Calculated properties

formula	symmetry	case	functional	result
monoclinic Fe4ZnGa	C2/m	-	PBEsol+DMFT	largest lasting moment of a d shell in the paramagnet 1.889 μB; largest instantaneous moment of a d shell 2.368 μB
HgGaSbTe	R3m	-	r²SCAN	calculated gap between filled and empty levels 0.000 eV
Zr2Ag2InSn3	Fmmm	-	PET-OMat-S (machine-learned potential)	bulk modulus 80 GPa
(10-11) rhombohedral Fe2CoNi2 surface	R-3m	8.6 Å film	BEEF-vdW	net magnetic moment 1.67 μB/atom